wurtzite CdTe in P63mc by DFT-r2SCAN → density 5.647 g/cm³, mean distance to the nearest neighbour 2.839 Å, lattice constant a 4.632 Å, lattice constant c 7.598 Å, mean distance from the Cd site to its 4 nearest neighbours 2.841 Å; vs experiment: density = 5.9 g/cm³ (wurtzite, 300 K), a = 4.6, c = 7.5 Å (wurtzite)
Ta2SbAsO10 in P-4 by DFT-r2SCAN → density 6.657 g/cm³, mean distance to the nearest neighbour 1.792 Å, lattice constant a 6.738 Å, lattice constant c 3.948 Å, mean distance from As to its 4 nearest neighbours 1.695 Å, mean distance from Sb to its 4 nearest neighbours 1.850 Å